Calculated properties

- lanthanum palladium gallium germanide (La3PdGa3Ge2) (P-62m): PBEsol+DMFT maximum dynamically screened moment of a d shell in the paramagnetic state 0.023 Bohr magnetons, maximum equal-time d-shell moment 0.791 Bohr magnetons
- 1T-TiSe2, Hf-for-Ti substitution (HfTi), Hf doping level: 25%: PBEsol+DMFT maximum dynamically screened moment of a d shell in the paramagnetic state 0.055 Bohr magnetons, maximum equal-time d-shell moment 1.461 Bohr magnetons
- intermetallic RuIr2Co, (100)-cut slab, ~8 Å slab cut parallel to {110} of the tetragonal parent structure, with Pt occupying the outermost Ru sites: PBEsol+DMFT maximum dynamically screened moment of a d shell in the paramagnetic state 0.828 Bohr magnetons, maximum equal-time d-shell moment 1.676 Bohr magnetons, QP mass enhancement 1.408
- magnesium palladium oxide (Mg2PdO4) (Cmmm), S-for-O substitution (SO) (4-fold site), S doping level: 12.5%: PBEsol+DMFT maximum dynamically screened moment of a d shell in the paramagnetic state 0.036 Bohr magnetons, maximum equal-time d-shell moment 1.096 Bohr magnetons
- epsilon-Fe3Ge, Pd-for-Ge substitution (PdGe), site fraction 1/6: PBEsol+DMFT maximum dynamically screened moment of a d shell in the paramagnetic state 1.779 Bohr magnetons, maximum equal-time d-shell moment 2.339 Bohr magnetons
- iron rhodium sulfide (FeRh2S4) (I41/amd), In-for-Fe substitution (InFe), site fraction 1/4: PBEsol+DMFT maximum dynamically screened moment of a d shell in the paramagnetic state 2.597 Bohr magnetons, maximum equal-time d-shell moment 2.801 Bohr magnetons
- (110) intermetallic Ta2MnFe surface (P4/mmm), 6.4 Å thick: PBEsol+DMFT maximum dynamically screened moment of a d shell in the paramagnetic state 1.376 Bohr magnetons, maximum equal-time d-shell moment 2.369 Bohr magnetons, QP mass enhancement 1.930
- hexagonal diamond Si (P63/mmc), Rh substitutional (RhSi), site fraction 1/36: PBEsol+DMFT maximum dynamically screened moment of a d shell in the paramagnetic state 0.052 Bohr magnetons, maximum equal-time d-shell moment 1.040 Bohr magnetons
- barium palladium arsenide (BaPdAs), (11-20)-cut slab, thickness ≈ 9 Å, Co substituted for the outermost Pd: PBEsol+DMFT maximum dynamically screened moment of a d shell in the paramagnetic state 1.786 Bohr magnetons, maximum equal-time d-shell moment 1.917 Bohr magnetons
- intermetallic Pd3Cd (Pm-3m): PBEsol+DMFT maximum dynamically screened moment of a d shell in the paramagnetic state 0.046 Bohr magnetons, maximum equal-time d-shell moment 0.557 Bohr magnetons, QP mass enhancement 1.069
- MnSn2 (I4/mcm): PBEsol+DMFT maximum dynamically screened moment of a d shell in the paramagnetic state 3.001 Bohr magnetons, maximum equal-time d-shell moment 3.287 Bohr magnetons
- Ba3Fe2InO9 (P-3m1), Al substituting for Fe, 1 in 4: PBEsol+DMFT maximum dynamically screened moment of a d shell in the paramagnetic state 3.052 Bohr magnetons, maximum equal-time d-shell moment 3.297 Bohr magnetons